First-principles data

When an O atom (bonded to 1 In and 2 Zn at 1.88 to 2.04 Å) in a-InGaZnO4 (cooling rate 270 K/ps) (quenched sample no. 2, free of defects) is calculated with LAK on r2SCAN geometries (remark: such values missed their lab check; a learned potential made the glass), the ¹⁷O NMR quadrupolar coupling parameter C_Q is 4.67 MHz. We ran r2SCAN on Th at the Σ11 (113)[1-10] symmetric tilt grain boundary in fcc Ir (one solute atom per 0.86 nm²) (remark: this method missed its lab check) and found that its impurity segregation energy from substitutional solution in bulk iridium, energetically most favourable site (negative if bound) is -1.18 eV. When the removal of one surface atom as Mo(g) on molybdenum (110) surface, bare before adsorption, with 1.2 × 10¹⁴ N atoms/cm² adsorbed (0.84 nm^2 surface supercell) is calculated with RPBE//r2SCAN+rVV10 (remark: not checked against measurements; an upper bound), the E_rem, lowest value among the sites found, any ligands sourced from the surface is 6.93 eV. When the gas-phase reaction e + SeO2(OH) → OH⁺ + SeO2 + 2e is calculated with B2GP-PLYP-D3(BJ)//ωB97X-D3(BJ) (remark: not checked against measurements), the thermodynamic threshold energy at 0 K is 13.77 eV. When bond cleavage in isolated Mo(CF3)Cl5⁻ giving MoCl5⁻ + CF3 is calculated with ωB97M-V//ωB97X-D3(BJ) (remark: not checked against measurements; far from the other functionals), the ΔE_diss(0 K) is 0.69 eV. We ran LAK on ZrCo2Si2 (zirconium cobalt silicide) (I4/mmm, #139) (r2SCAN-relaxed structure) and found that its product of bulk resistivity and electron mean free path for current along a, with constant mean free path is 17.2 ×10⁻¹⁶ Ω m², its product of bulk resistivity and electron mean free path for current along c, with constant mean free path is 9.20 ×10⁻¹⁶ Ω m² and its ρ0λ from the directionally averaged conductivity in the constant-mean-free-path approximation is 13.3 ×10⁻¹⁶ Ω m². When the gas-phase dissociation nPrSH → C2H5 + CH2SH (parent molecule: 1-propanethiol) is calculated with PBE0-D3(BJ)//ωB97X-D3(BJ) (remark: not checked against measurements), the 0 K bond dissociation energy is 3.36 eV. We ran rev-vdW-DF2//r2SCAN+rVV10 on Mo(CO)6 adsorbed on a full inhibitor layer of butyl(dimethylamino)dimethylsilane (bound by SiMe2(nBu)(NMe2) + H* → SiC6H15* + C2H7N; 2.1 per nm²) on amorphous SiO2 with 4.1 OH per nm² (1.45 nm² cell) (remark: not checked against measurements; one patch of a glass that a learned potential made; the slab has a lower form) and found that its adsorption energy for molecular (undissociated) adsorption, negative if favourable is -0.39 eV. We ran PW6B95-D3(BJ)//ωB97X-D3(BJ) on the silyl-transfer reaction AlH(CH3)2 + Si2Cl6 → Al(SiCl3)(CH3)2 + SiHCl3 in the gas phase (remark: not checked against measurements; a far lower saddle may exist) and found that its Δ‡H at 298 K (singlet PES, referenced to separated reactants) is 39.5 kJ mol⁻¹. When a missing Hf atom (VHf) in HfZrO4 (hafnium zirconium oxide) (Pc, #7) (polar o-phase, (001) planes stacked Hf/Zr/Hf/Zr, q = -2) is calculated with r2SCAN (remark: such values missed their lab check, which had only other elements), the defect-induced change in the 3d binding energy of one zirconium atom 3.3 Å from the center of the defect (initial-state model, relative to the perfect crystal) is -0.50 eV, the initial-state chemical shift of the zirconium 3d binding energy, referenced to the perfect host, for the atom with the 3rd highest value among 3 distinct kinds located 3.4 Å from the centre of the defect is -0.64 eV, the Zr 3d BE(defective) − BE(pristine), initial state only, single atom, 2nd highest value of 3 kinds of site at 3.4 Å from the defect centre is -0.45 eV and the initial-state Zr 3d ΔBE referenced to the defect-free host (1 atom, distance to defect center 3.4 Å, algebraic maximum over 3 nonequivalent sites at that distance) is -0.23 eV. We ran r2SCAN + Boltzmann transport with a constant mean free path on K2Ni12As7 (potassium nickel arsenide) (P-6, #174) (r2SCAN-relaxed structure) (remark: this method missed its lab check; the mean Hall coefficient's sign depends on the scattering that is assumed; the bands' parts of the mean Hall coefficient nearly cancel, so unequal scattering could change even its sign; so anisotropic that a polycrystal's value can lie far from the mean) and found that its weak-field ordinary Hall coefficient at 295 K with the magnetic field along the a axis is -2.83 ×10⁻¹⁰ m³/C, its ordinary weak-field Hall coefficient at 295 K with the field along the c axis (negative for electron-like carriers) is 2.23 ×10⁻¹⁰ m³/C and its low-field ordinary Hall constant at 295 K, averaged over field directions (positive if hole-like) is -1.14 ×10⁻¹⁰ m³/C. We ran r2SCAN on a Li interstitial (Li_i) in diamond (C) (remark: this charge state isn't settled) and found that its Bader charge of the Li atom in charge state -1 is 0.80 e. We ran rev-vdW-DF2 on CH2C adsorbed on the (111) facet of CoSi2 with Si as the terminating layer (remark: this method missed its lab check) and found that its ΔEf [CH4(g)/H2(g) reference] is 2.79 eV. We ran r2SCAN+rVV10 on La,W-codoped polar orthorhombic ZrO2 (Pca2₁) with 6.25% La and 3.12% W on the cation sites (no applied stress, random alloy modelled by one Zr29La2WO64 SQS, single-domain, axis convention: 1 the longest axis, 3 parallel to P on the fluorite-referenced branch) (remark: not checked against measurements) and found that its C11 is 319 GPa, its C22 is 363 GPa, its C33 is 347 GPa, its C23 is 121 GPa, its C13 is 97 GPa and its C12 is 128 GPa. When a free-standing [100] nanowire (d = 0.86 nm) of Pt (Fm-3m, #225) (15-atom repeat unit) is calculated with PBEsol, the average bond length change upon relaxation from the ideal cut is -2.2 % and the maximum internuclear distance across the wire is 7.8 Å. When a Ga dangling bond with two As and one O back-bond near the Al2O3/Ga-terminated GaAs(001) interface (0.8 Å into the GaAs from interface 1, the upper cation-terminated (001) face of GaAs against Al2O3, total charge 0, reaction: Ga• + H2O → Ga-OH + H) is calculated with LC-ωPBE (remark: one path at one site in one model; the released atom ends up bonded, not free; an end point may not be fully relaxed; the products have a lower arrangement; not checked against measurements), the EFS relative to neutral DB + H2O(g) is 0.07 eV. When wurtzite AlN co-doped with Ca (4.17% of cation sites) and Ge (4.17% of cation sites) (fully relaxed Al44Ca2Ge2N48 supercell, one special quasi-random structure) is calculated with LDA (remark: the same calculation in r2SCAN+rVV10 missed its lab check), the εxx^∞ (x ⊥ c) is 4.59 and the optical dielectric constant along the c-axis is 4.78. We ran HISS on V_O near the a-SiO2/a-InGaZnO4 interface, model 2 (0.5 Å into the amorphous InGaZnO4 from interface 1, total charge +2, reaction: H in the O vacancy + H on a nearby anion → the vacancy + H2) (remark: one path at one site in one model; an end point may not be fully relaxed; not checked against measurements) and found that its reverse barrier is 0.88 eV. When the gas-phase dissociative ionization e⁻ + Mo(CO)3(PMe3) → Mo(CO)3⁺ + PMe3 + 2 e⁻ is calculated with r2SCAN-D4//ωB97X-D3(BJ) (remark: not checked against measurements), the thermodynamic threshold energy at 0 K is 10.00 eV. When an N vacancy near the interface of Si3N4 on Si(001) (3.7 Å into the amorphous Si3N4 from interface 1, at a site bonded to 3 Si) is calculated with HSE06 (remark: one site in one model; this method missed its lab check; includes rebonding), the offset ΔQ of the potential energy minima in the configuration coordinate diagram, +1/0 is 6.0 amu^½ Å. When gaseous TiBr3⁺ (singlet, cation of: titanium tribromide) is calculated with ωB97X-D3(BJ), the stockholder (Hirshfeld) charge on Ti is 0.66 e and the partial charge per Br atom (Hirshfeld) is 0.11 e. We ran r2SCAN on r2SCAN+rVV10 geometries on a t-HfO2 (101) slab in vacuum (P42/nmc, 6 cation layers) (indexed on a 3.6 × 3.6 × 5.2 Å cell, bare, doped with 1 N for O and 1 F for O per 45 Å² cell, dopants in the middle layers) (remark: not checked against measurements; the doped film is only metastable) and found that its solution energy (taking up HF and NH3 and giving off H2O) is 2.012 eV per N and its abs. change in face-to-face E_vac offset (doped vs. undoped) is 0.10 eV. When an H interstitial located at the Sigma 9 (221)[1-10] symmetric tilt boundary in RuAl of CsCl type (0.80 nm² per solute atom) is calculated with RPBE (remark: not checked against measurements), the Δ(2γ_int) per solute atom in the Rice-Wang model, solute at its most stable site on either fracture surface (negative = embrittling) is -0.66 eV. When the reaction Si2H6* → 2 SiH3* on Si-terminated C54-TiSi2(111) precovered with 4.4 CH3CH(CH3)O per nm² (cell cross-section 1.36 nm^2) is calculated with rev-vdW-DF2 (remark: this method missed its lab check on clean surfaces' barriers; the layer has a lower arrangement that the search missed; the surface itself rearranges; counts from the reactant's rearranged layer; the top may be too high, as its layer is in a higher form than the reactant's; the search may have missed a lower arrangement of the layer; only an estimate, as no saddle converged), the ETS − E(gas-phase reactant) is 1.06 eV.